DFT results

| Formula | Space group | lab value | Functional | Remark | Formation energy [eV per atom] |
|---|---|---|---|---|---|
| Cd₂SnSe₃S | P1, triclinic | - | r²SCAN | - | -0.6 |
| Sr-La-Ag compound SrLa₂Ag | P4mm, tetragonal | - | PBEsol | - | -0.1 |
| K₂TlPO₄ | Imm2, orthorhombic | - | r2SCAN+D4 | - | -2.2 |
| Ag-Zn-Ga compound AgZn₂Ga | R3m, rhombohedral | - | r2SCAN+D4 | - | 0.0 |
| silver copper antimonide AgCuSb | I4/mmm, tetragonal | - | BEEF-vdW | doubtful: it includes the strain energy of another functional's geometry | 0.1 |
| Mg-La-Pt-Pd compound Mg₄La₂PtPd | Amm2, orthorhombic | - | WC | doubtful: it includes the strain energy of another functional's geometry | -0.6 |
| scandium hafnium nitride Sc₅HfN₆ | C2/m, monoclinic | - | PBEsol | - | -2.1 |
| NaO2Cl | C2/c | formation enthalpy = -72.65 kcal/mol (298 K) | LDA | doubtful: it includes the strain energy of another functional's geometry | -0.9 |
| Ti5Ga11 | P4mm | - | MACE-MPA-0 (machine-learned potential) | - | -0.4 |
| Zr-Au-Ga compound ZrAuGa | P6₃mc, hexagonal | - | PET-OMat-S (machine-learned potential) | - | -0.6 |
| Ti4NiAl7 | Immm | - | MACE-MPA-0 (machine-learned potential) | - | -0.5 |
| Ga₁₂Sn₃Sb₆TeS₂ | Fmm2, orthorhombic | - | HSE06 | - | -0.2 |
| Co-Sn compound Co₈Sn | I4/mmm, tetragonal | - | HSE06 | doubtful: it includes the strain energy of another functional's geometry | -0.1 |
| vanadium copper oxide VCu₃O₆ | Cmc2₁, orthorhombic | - | PBEsol | - | -1.1 |
| Sr-Ca-Mg-Au compound SrCa₂MgAu₄ | R3̄m, rhombohedral | - | PBEsol | - | -0.7 |
| BaAs3 | C2/m | - | r²SCAN | - | -0.8 |